Relaxed structures from a DFT study of these cases:
- an O vacancy with added NH near the interface of amorphous ZrO2 on amorphous Al2O3
- an O vacancy near the interface of amorphous ZrO2 on amorphous Al2O3

They can include metastable forms and reference structures, such as a clean host or a free molecule. Learned potentials proposed many of the starting structures, and made any amorphous part.

A periodic cell (Al52HNO157Zr40), relaxed in HSE06:
251
Lattice="11 0 0 0 11 0 0 0 23.5601" pbc="T T T"
Al 3.277 7.129 0.083
O 0.699 4.503 0.156
Zr 0.017 6.547 0.173
Zr 4.614 2.235 0.433
Zr 1.096 9.459 0.393
O 9.599 3.077 0.524
O 7.116 7.249 0.497
O 2.283 0.146 0.584
O 3.728 5.405 0.552
Zr 8.11 1.792 0.812
Zr 4.465 9.975 1.04
O 10.089 8.269 1.066
Zr 8.042 8.894 1.056
O 1.655 7.552 1.258
O 4.366 7.754 1.426
O 8.556 10.941 1.421
O 7.411 4.982 1.603
O 0.847 1.943 1.681
O 6.299 9.788 1.73
Zr 5.324 5.761 1.904
O 4.343 1.055 1.996
O 4.982 3.654 2.011
O 10.217 5.844 2.114
Zr 10.991 3.809 2.177
O 0.744 9.801 2.384
O 6.952 1.626 2.594
O 3.306 9.853 2.684
Zr 2.061 0.578 2.766
O 1.581 4.314 3.117
Zr 10.643 8.04 3.075
O 8.484 8.94 3.113
Zr 2.972 7.912 3.233
Zr 8.269 5.336 3.404
O 3.92 6.118 3.373
O 6.646 6.69 3.382
Zr 7.406 10.777 3.38
Zr 5.161 2.38 3.606
O 9.466 3.585 3.568
O 1.26 7.065 3.89
O 3.273 1.586 4.109
O 6.944 3.941 4.231
O 9.002 0.683 4.259
O 9.386 6.947 4.391
O 0.961 0.721 4.464
O 6.098 9.615 4.475
Zr 2.66 4.985 4.627
O 4.406 3.91 4.708
Zr 7.463 7.954 4.881
Zr 8.331 2.494 5.031
O 10.921 8.948 4.962
O 3.478 8.404 5.107
O 6.432 1.509 5.176
Zr 10.393 10.808 5.542
O 1.819 3.4 5.671
O 7.513 6 5.734
O 8.539 9.555 5.715
Zr 2.312 1.402 5.961
Zr 5.831 4.758 6.002
Zr 10.893 7.151 6.093
Zr 4.773 9.461 6.142
O 1.597 5.932 6.165
O 4.12 0.421 6.297
O 10.018 1.94 6.277
O 10.206 5.174 6.306
O 4.155 5.911 6.447
O 7.738 3.485 6.701
O 6.487 8.338 6.65
O 1.269 10.866 6.77
O 4.88 3.279 7.205
Zr 0.741 4.131 7.227
Zr 5.741 1.43 7.429
Zr 8.505 5.25 7.548
O 1.11 8.1 7.453
O 7.78 0.816 7.628
Zr 7.801 9.716 7.585
O 9.92 10.473 7.602
Zr 2.882 6.901 7.673
O 9.432 7.278 7.679
O 1.573 2.321 7.918
O 5.812 10.378 7.909
O 6.436 5.289 7.991
O 3.768 8.741 7.951
Zr 9.557 1.616 8.252
O 10.016 3.737 8.429
O 1.549 5.458 8.543
Zr 0.752 9.889 8.455
O 4.012 1.025 8.894
Zr 5.112 4.217 9.045
O 6.183 2.413 9.209
O 4.078 6.062 9.417
O 0.004 0.74 9.524
O 8.366 9.234 9.473
Zr 4.325 10.066 9.519
O 8.613 5.593 9.586
Zr 2.272 1.785 9.778
O 3.225 3.65 9.777
O 2.209 10.45 9.779
Zr 9.516 7.449 9.91
O 0.076 8.737 10.048
O 8.961 2.18 10.123
O 5.765 8.521 10.157
O 2.279 7.411 10.311
Zr 2.134 5.334 10.484
O 0.84 3.722 10.644
Zr 9.622 4.052 10.628
O 5.863 10.947 10.665
Zr 5.636 1.874 11.098
O 5.617 3.99 11.065
O 10.681 6.064 11.089
Zr 4.421 7.313 11.056
H 6.779 6.691 11.156
Zr 7.3 9.609 11.195
O 3.726 1.592 11.45
O 3.652 9.162 11.434
Zr 10.209 0.858 11.464
O 8.548 7.895 11.608
Zr 1.564 8.963 11.579
O 1.317 1.44 11.739
O 8.244 0.334 11.917
N 6.277 6.564 12.039
O 8.279 4.413 12.151
O 3.262 5.924 12.192
O 10.208 2.724 12.262
Al 6.548 4.766 12.288
O 10.972 10.124 12.302
Al 0.909 3.171 12.366
Al 2.756 1.216 12.909
O 6.483 2.103 12.927
Al 10.812 6.277 12.864
O 1.156 7.469 13.018
Al 7.622 7.358 13.135
O 0.721 4.783 13.209
O 7.04 9.121 13.174
O 2.123 10.48 13.416
Al 8.125 1.338 13.508
O 2.226 2.88 13.554
O 9.153 6.3 13.683
O 4.261 0.645 13.827
Al 2.78 6.589 13.805
O 9.83 0.75 13.853
O 6.643 4.625 14.051
Al 8.432 4.555 14.134
O 3.576 8.195 14.13
Al 0.328 10.682 14.071
Al 5.637 1.537 14.404
Al 3.596 10.021 14.435
O 8.657 2.822 14.452
O 4.418 5.884 14.645
O 7.042 0.472 14.714
Al 1.531 4.072 14.844
Al 6.877 9.701 14.839
O 6.806 7.329 14.9
O 0.848 1.191 15.102
Al 10.221 2.118 15.094
O 1.977 5.816 15.248
Al 4.933 7.552 15.18
Al 5.422 4.63 15.305
O 5.202 9.498 15.425
O 10.814 9.641 15.403
O 10.829 3.834 15.484
O 5.228 2.833 15.551
O 8.23 9.182 15.851
O 8.431 5.209 15.974
O 3.067 10.787 15.958
Al 8.204 7.316 16.102
Al 2.187 1.325 16.232
O 2.384 3.177 16.177
O 9.976 7.083 16.395
O 9.618 1.222 16.503
Al 10.231 5.181 16.612
Al 9.324 10.423 16.552
Al 0.053 8.458 16.691
O 4.344 7.37 16.842
Al 2.239 6.234 16.991
O 5.847 4.885 17.063
Al 4.346 10.312 17.183
Al 5.491 2.427 17.322
O 1.621 7.908 17.344
O 5.277 0.755 17.429
O 7.236 2.851 17.534
Al 7.636 4.656 17.508
O 0.701 5.491 17.541
O 7.353 7.154 17.682
Al 8.492 1.655 17.753
O 10.355 9.704 17.821
O 8.02 10.974 17.824
O 2.458 1.532 17.942
Al 2.517 3.374 17.97
Al 5.615 7.631 18.003
O 9.566 4.366 18.114
O 3.176 5.172 18.067
O 5.545 9.358 18.198
O 2.97 10.061 18.398
O 4.385 3.166 18.585
Al 4.883 4.982 18.63
Al 2.123 8.648 18.883
Al 6.899 10.224 18.911
O 1.145 3.537 19.145
Al 0.125 5.038 19.224
O 9.098 2.053 19.328
O 7.595 5.106 19.251
Al 2.659 0.496 19.45
O 5.295 6.584 19.358
Al 10.677 10.372 19.433
Al 7.996 6.94 19.462
O 9.726 6.827 19.672
O 7.658 8.829 19.707
O 0.837 0.626 19.758
Al 8.788 3.829 19.78
O 0.662 8.972 19.844
O 1.112 6.224 20.172
O 3.026 7.913 20.177
O 6.673 0.411 20.283
Al 0.975 2.303 20.401
O 2.727 1.993 20.471
O 5.312 4.433 20.452
Al 3.949 3.211 20.583
Al 10.997 7.534 20.609
O 9.428 10.786 20.578
Al 8.23 1.274 20.719
O 10.231 4.217 20.748
O 3.721 10.624 20.761
Al 2.675 6.301 21.016
O 7.799 3.033 21.055
Al 5.693 6.075 21.178
O 7.242 6.947 21.175
Al 5.242 0.276 21.447
O 2.957 4.518 21.356
Al 7.223 8.683 21.412
Al 3.939 8.872 21.391
O 5.035 2.221 21.602
O 5.638 9.357 21.699
Al 6.346 3.456 21.849
O 4.299 6.946 21.941
O 0.426 2.401 22.111
O 0.038 8.04 22.314
Al 9.493 10.628 22.327
O 8.432 1.012 22.494
Al 10.319 3.843 22.564
O 6.359 5.064 22.595
O 8.372 9.293 22.601
O 1.928 6.339 22.669
O 9.391 5.485 22.96
Al 2.466 4.541 23.124
O 3.096 8.924 23.055
O 0.023 10.936 23.09
O 5.054 0.345 23.225
Al 1.243 1.535 23.51
O 6.549 2.691 23.511
O 2.743 2.771 23.453
Al 7.721 5.69 23.529

A periodic cell (Al52HNO157Zr40), relaxed in HSE06:
251
Lattice="11 0 0 0 11 0 0 0 23.5601" pbc="T T T"
O 0.714 4.494 0.147
Al 3.31 7.118 0.064
Zr 0.043 6.538 0.173
Zr 4.625 2.235 0.441
Zr 1.104 9.448 0.368
O 9.602 3.078 0.497
O 3.764 5.394 0.539
O 7.124 7.213 0.525
O 2.286 0.139 0.569
Zr 8.111 1.805 0.784
O 10.091 8.263 1.049
Zr 8.046 8.872 0.998
Zr 4.464 9.975 1.021
O 1.669 7.553 1.244
O 4.377 7.75 1.422
O 8.554 10.948 1.396
O 7.423 4.962 1.602
O 0.841 1.939 1.663
O 6.308 9.768 1.685
Zr 5.343 5.773 1.915
O 4.359 1.051 1.996
O 4.988 3.66 2.039
O 10.217 5.836 2.11
Zr 10.988 3.804 2.174
O 0.738 9.805 2.363
O 6.959 1.644 2.613
O 3.304 9.858 2.67
Zr 2.043 0.577 2.751
O 1.583 4.321 3.104
Zr 10.633 8.066 3.071
O 8.491 8.942 3.086
Zr 2.974 7.924 3.23
Zr 7.425 10.769 3.3
Zr 8.288 5.353 3.39
O 3.922 6.13 3.372
O 6.659 6.694 3.394
Zr 5.145 2.394 3.633
O 9.468 3.584 3.568
O 1.259 7.087 3.873
O 3.241 1.616 4.084
O 8.93 0.69 4.324
O 6.971 4.002 4.272
O 0.926 0.748 4.44
O 9.381 6.964 4.397
O 6.119 9.694 4.466
Zr 2.659 4.999 4.613
O 4.405 3.921 4.749
Zr 7.452 7.977 4.905
O 10.924 8.979 4.947
Zr 8.308 2.531 5.066
O 3.48 8.448 5.109
O 6.366 1.652 5.288
Zr 10.377 10.832 5.553
O 1.796 3.438 5.67
O 7.492 6.069 5.817
O 8.574 9.51 5.76
Zr 2.277 1.443 5.942
Zr 5.831 4.796 6.053
O 1.592 5.973 6.146
Zr 10.878 7.182 6.099
Zr 4.76 9.557 6.128
O 4.083 0.512 6.299
O 9.99 1.99 6.305
O 10.193 5.205 6.317
O 4.166 5.986 6.399
O 6.448 8.428 6.65
O 1.238 10.909 6.75
O 7.72 3.528 6.76
Zr 0.736 4.186 7.233
O 4.852 3.409 7.321
O 1.094 8.153 7.448
Zr 5.72 1.563 7.484
Zr 8.496 5.272 7.612
Zr 2.909 6.972 7.596
Zr 7.769 9.816 7.586
O 9.893 10.555 7.604
O 7.753 0.915 7.716
O 9.451 7.252 7.736
O 1.55 2.368 7.93
O 3.744 8.82 7.942
O 5.779 10.484 7.878
O 6.429 5.363 8.058
Zr 9.536 1.718 8.296
O 10.044 3.802 8.453
O 1.561 5.543 8.537
Zr 0.718 9.959 8.455
O 4.024 1.158 8.876
Zr 5.118 4.334 9.178
O 6.195 2.58 9.323
O 4.029 6.19 9.403
O 8.348 9.282 9.428
Zr 4.314 10.203 9.492
O 10.941 0.798 9.552
O 8.587 5.576 9.677
O 2.196 10.572 9.709
Zr 2.276 1.861 9.782
O 3.197 3.738 9.812
Zr 9.51 7.481 9.882
O 0.07 8.799 10.04
O 5.712 8.614 10.099
O 8.973 2.328 10.223
Zr 2.069 5.408 10.472
O 2.255 7.441 10.527
O 5.886 0.056 10.61
O 0.814 3.755 10.665
Zr 9.692 4.159 10.74
O 10.751 6.151 11.006
Zr 4.372 7.487 11.027
Zr 7.266 9.659 11.147
Zr 5.648 1.983 11.191
O 5.436 4.082 11.328
H 6.631 6.345 11.302
O 3.615 9.323 11.393
Zr 10.202 0.925 11.5
O 3.736 1.598 11.455
O 8.424 7.866 11.504
Zr 1.505 9.033 11.617
O 1.337 1.479 11.746
O 8.271 0.319 11.913
N 6.103 6.65 12.123
O 3.412 5.833 12.227
O 10.935 10.169 12.292
O 10.276 2.736 12.391
Al 0.961 3.234 12.399
O 9.103 4.936 12.623
Al 5.269 5.152 12.785
Al 2.75 1.207 12.906
Al 10.482 6.267 12.858
O 6.487 1.922 13.002
O 0.954 7.516 12.995
Al 7.537 7.452 13.072
O 6.956 9.188 13.11
O 0.897 4.967 13.161
O 2.09 10.409 13.402
Al 8.081 1.133 13.591
O 2.289 2.922 13.55
Al 2.363 6.548 13.625
O 4.202 0.592 13.836
O 9.801 0.651 13.906
O 6.571 4.427 13.947
O 9.065 7.025 13.938
O 3.466 8.028 14.018
Al 8.317 4.337 14.124
Al 0.311 10.628 14.081
Al 3.546 9.938 14.413
Al 5.622 1.373 14.45
O 8.591 2.655 14.487
O 4.578 5.597 14.479
O 6.99 0.299 14.807
Al 1.611 4.061 14.866
O 6.659 7.414 14.858
Al 6.803 9.496 14.867
O 0.894 1.172 15.02
Al 10.24 2.068 15.048
Al 4.814 7.379 15.049
O 2.101 5.784 15.245
O 10.875 3.8 15.386
Al 5.528 4.4 15.38
O 5.063 9.398 15.366
O 10.862 9.596 15.43
O 5.273 2.627 15.672
Al 8.394 7.233 15.743
O 8.476 5.138 15.809
O 8.25 9.112 15.826
O 3.066 10.757 15.955
Al 2.188 1.292 16.215
O 2.42 3.134 16.178
O 10.083 6.988 16.398
O 9.725 1.188 16.511
Al 9.324 10.371 16.542
Al 10.322 5.144 16.557
O 4.276 7.119 16.718
Al 0.085 8.401 16.713
Al 2.392 6.215 16.991
O 5.881 4.847 17.059
Al 4.321 10.208 17.159
Al 5.592 2.257 17.446
O 1.663 7.858 17.362
Al 7.693 4.821 17.487
O 0.815 5.401 17.491
O 7.455 6.925 17.51
O 7.293 2.85 17.56
O 5.385 0.555 17.669
Al 8.574 1.662 17.725
Al 5.681 7.432 17.798
O 10.352 9.644 17.823
O 8.038 10.991 17.768
O 2.509 1.487 17.923
Al 2.546 3.33 17.972
O 5.552 9.156 17.978
O 9.58 4.418 18.057
O 3.229 5.083 18.117
O 2.987 10.011 18.396
O 4.458 3.071 18.604
Al 4.943 4.889 18.651
Al 6.75 10.275 18.715
Al 2.13 8.608 18.897
O 1.145 3.478 19.12
Al 0.172 5.002 19.177
O 9.167 2.042 19.314
O 7.616 5.101 19.273
O 5.358 6.536 19.263
Al 2.677 0.458 19.44
Al 8.005 6.97 19.386
Al 10.68 10.332 19.418
O 7.577 8.854 19.542
O 9.724 6.885 19.648
O 0.85 0.586 19.731
Al 8.789 3.813 19.751
O 0.686 8.955 19.858
O 6.667 0.376 20.238
O 1.119 6.199 20.154
O 3.052 7.872 20.169
Al 0.97 2.256 20.382
O 2.728 1.963 20.459
O 5.301 4.425 20.456
Al 3.947 3.181 20.595
Al 0.003 7.513 20.605
O 9.431 10.757 20.56
Al 8.229 1.239 20.665
O 10.234 4.218 20.716
O 3.733 10.599 20.744
O 7.78 2.989 20.992
Al 2.692 6.268 21.001
Al 5.75 6.087 21.125
O 7.259 7.013 21.11
Al 7.237 8.754 21.273
Al 5.255 0.261 21.432
O 2.951 4.487 21.354
Al 3.966 8.843 21.375
O 5.045 2.207 21.6
O 5.651 9.364 21.685
Al 6.358 3.45 21.82
O 4.338 6.925 21.914
O 0.433 2.39 22.093
O 0.066 8.023 22.313
Al 9.492 10.63 22.31
O 8.427 1.013 22.465
Al 10.337 3.845 22.535
O 6.438 5.07 22.527
O 8.363 9.29 22.55
O 1.958 6.327 22.659
O 9.418 5.485 22.95
O 3.121 8.912 23.038
Al 2.483 4.531 23.123
O 0.023 10.927 23.075
O 5.059 0.349 23.217
Al 1.248 1.53 23.495
O 6.552 2.713 23.503
O 2.753 2.761 23.456
Al 7.75 5.67 23.529

A periodic cell (Al52HNO157Zr40, charge +3, net moment 1 μB), relaxed in HSE06:
251
Lattice="11 0 0 0 11 0 0 0 23.5601" pbc="T T T"
O 0.725 4.519 0.152
Zr 0.026 6.551 0.172
Zr 4.62 2.221 0.432
Zr 1.086 9.462 0.392
O 9.623 3.076 0.525
O 3.836 5.368 0.521
O 7.041 7.235 0.466
O 2.285 0.134 0.574
Zr 8.123 1.807 0.802
O 9.965 8.226 1.003
Zr 7.976 8.871 1.011
Zr 4.426 9.983 1.049
O 8.517 10.935 1.42
O 7.402 4.97 1.547
O 1.393 7.598 1.471
O 4.322 7.722 1.46
O 0.879 1.956 1.68
O 6.252 9.768 1.75
O 4.32 1.02 1.998
Zr 5.327 5.715 1.951
O 4.975 3.624 2.051
O 10.187 5.813 2.104
Zr 0.033 3.811 2.178
O 0.602 9.899 2.358
O 6.946 1.627 2.601
O 3.205 9.807 2.669
Zr 2.035 0.574 2.757
Zr 10.585 8.089 2.968
O 8.483 8.916 3.076
O 1.577 4.389 3.162
Zr 2.919 7.876 3.247
Zr 8.332 5.314 3.29
Zr 7.432 10.767 3.314
O 3.878 6.085 3.39
O 6.673 6.653 3.394
O 9.492 3.563 3.542
Zr 5.152 2.326 3.606
O 3.258 1.575 4.109
O 1.134 7.294 4.083
O 7.003 3.989 4.244
O 8.951 0.708 4.312
O 9.376 6.915 4.36
O 0.967 0.723 4.494
O 6.192 9.631 4.514
Zr 2.746 4.889 4.686
O 4.468 3.849 4.76
Zr 7.492 7.892 4.852
Zr 8.309 2.554 5.029
O 10.706 9.006 5.014
O 3.533 8.373 5.092
O 6.404 1.578 5.217
Zr 10.393 10.996 5.575
O 1.837 3.33 5.684
O 8.707 9.444 5.697
O 7.472 6.039 5.863
Zr 2.369 1.366 5.992
Zr 10.912 7.062 6.019
Zr 5.865 4.721 6.066
O 1.6 5.854 6.148
Zr 4.829 9.412 6.125
O 4.179 0.355 6.224
O 10.042 1.993 6.305
O 10.176 5.145 6.293
O 4.153 5.872 6.439
O 7.721 3.482 6.731
O 6.566 8.363 6.655
O 1.29 10.856 6.776
Zr 0.703 4.082 7.194
Zr 5.751 1.398 7.337
O 4.866 3.235 7.265
O 1.128 8.069 7.393
O 7.794 0.801 7.579
Zr 8.485 5.275 7.591
Zr 7.845 9.711 7.586
O 9.914 10.515 7.614
Zr 2.873 6.84 7.666
O 9.471 7.235 7.714
O 1.507 2.305 7.927
O 5.817 10.359 7.923
O 3.825 8.672 8.006
O 6.42 5.204 8.093
Zr 9.528 1.65 8.296
O 9.986 3.746 8.448
Zr 0.703 9.842 8.415
O 1.543 5.401 8.53
O 3.866 1 8.729
Zr 5.104 4.105 9.139
O 6.128 2.227 9.241
O 4.053 6.001 9.408
Zr 4.199 10.161 9.404
O 10.955 0.755 9.55
O 8.313 9.15 9.45
O 8.602 5.595 9.638
Zr 2.208 1.796 9.763
O 2.129 10.433 9.758
O 3.194 3.611 9.873
Zr 9.543 7.412 9.899
O 0.072 8.737 10.041
O 8.928 2.198 10.166
O 2.224 7.368 10.316
Zr 2.033 5.301 10.483
O 0.8 3.655 10.604
Zr 9.644 4.063 10.633
O 5.891 10.62 10.589
O 6.234 7.876 10.899
Zr 4.283 7.21 11.042
Zr 5.768 1.598 11.088
O 5.689 3.865 11.097
O 10.758 6.021 11.055
O 3.717 9.124 11.244
O 3.825 1.365 11.347
H 6.824 6.068 11.269
Zr 7.517 9.605 11.302
Zr 10.215 0.914 11.495
Zr 1.559 9.002 11.537
O 1.36 1.451 11.725
O 8.751 7.916 11.684
N 6.365 6.778 11.846
O 8.178 0.416 11.919
O 8.343 4.431 12.168
O 3.271 5.908 12.2
O 10.25 2.747 12.313
O 10.953 10.157 12.283
Al 0.959 3.164 12.36
Al 6.702 3.959 12.477
Al 10.876 6.295 12.839
Al 2.835 1.219 12.863
O 6.603 2.227 12.851
O 1.192 7.505 12.993
O 0.82 4.805 13.145
Al 7.739 7.334 13.156
O 7.18 9.096 13.217
O 2.15 10.47 13.319
O 2.305 2.886 13.508
Al 8.091 1.388 13.576
O 9.243 6.298 13.692
Al 2.805 6.606 13.816
O 4.285 0.655 13.855
O 9.795 0.763 13.85
O 6.723 4.783 14.012
Al 0.329 10.702 14.048
O 3.623 8.212 14.063
Al 8.524 4.636 14.206
Al 3.572 10.009 14.377
O 8.651 2.875 14.482
O 7.039 0.464 14.699
O 4.441 5.951 14.655
Al 1.58 4.075 14.815
O 6.859 7.36 14.91
Al 6.938 9.681 14.854
O 0.861 1.219 15.025
Al 5.475 1.278 14.978
Al 10.237 2.157 15.064
O 1.992 5.824 15.244
Al 4.972 7.604 15.172
Al 5.49 4.726 15.271
O 10.843 3.892 15.423
O 5.225 9.544 15.37
O 10.838 9.677 15.396
O 5.282 2.976 15.47
O 8.268 9.212 15.896
O 2.986 10.706 15.911
O 8.452 5.257 15.993
Al 8.245 7.357 16.142
Al 2.17 1.298 16.206
O 2.376 3.155 16.158
O 10.015 7.111 16.392
O 9.673 1.268 16.496
Al 10.251 5.205 16.618
Al 9.368 10.47 16.55
Al 0.084 8.492 16.687
O 5.198 0.897 16.78
O 4.438 7.507 16.847
Al 2.202 6.231 16.992
O 5.882 4.892 17.064
Al 4.351 10.298 17.079
Al 5.506 2.592 17.243
O 1.655 7.925 17.334
O 7.254 2.861 17.542
Al 7.673 4.672 17.531
O 0.694 5.51 17.569
O 7.398 7.193 17.707
O 8.043 0.043 17.811
Al 8.558 1.714 17.755
O 10.382 9.737 17.818
O 2.484 1.506 17.912
Al 2.535 3.357 17.949
O 3.193 5.19 18.025
Al 5.686 7.748 18.026
O 9.559 4.355 18.093
O 5.635 9.523 18.143
O 3.057 10.077 18.388
O 4.393 3.157 18.526
Al 4.885 5.037 18.604
Al 2.175 8.669 18.866
Al 7.026 10.235 18.947
O 1.164 3.551 19.125
O 9.149 2.071 19.342
Al 0.147 5.06 19.254
O 7.623 5.125 19.273
O 5.333 6.643 19.335
Al 2.665 0.508 19.447
Al 10.704 10.385 19.434
Al 8.051 6.939 19.472
O 9.782 6.821 19.671
O 7.7 8.82 19.713
O 0.855 0.641 19.756
Al 8.813 3.839 19.79
O 0.703 8.987 19.825
O 1.138 6.224 20.226
O 3.044 7.928 20.189
O 6.693 0.443 20.263
O 2.739 2.022 20.44
Al 0.979 2.325 20.391
O 5.286 4.455 20.38
Al 3.946 3.243 20.591
Al 0.04 7.56 20.612
O 9.436 10.785 20.569
Al 8.261 1.292 20.717
O 10.261 4.221 20.748
O 3.717 10.654 20.771
O 7.815 3.037 21.049
Al 2.695 6.321 21.047
Al 5.744 6.068 21.113
O 7.288 6.95 21.18
Al 5.257 0.292 21.439
O 2.963 4.541 21.385
Al 7.226 8.679 21.408
Al 3.944 8.917 21.378
O 5.038 2.238 21.597
O 5.65 9.377 21.656
Al 6.363 3.438 21.845
O 4.367 6.947 21.91
O 0.442 2.406 22.108
O 0.099 8.064 22.324
Al 9.497 10.629 22.322
O 8.446 1.021 22.494
O 6.38 5.05 22.522
Al 10.337 3.848 22.566
O 8.359 9.307 22.59
O 2.012 6.394 22.761
O 9.401 5.492 22.955
Al 2.497 4.546 23.146
O 3.138 8.898 23.076
O 0.023 10.937 23.094
O 5.053 0.338 23.222
Al 1.253 1.536 23.498
O 6.551 2.692 23.516
O 2.758 2.771 23.461
Al 7.71 5.703 23.47
Al 3.505 7.093 23.539
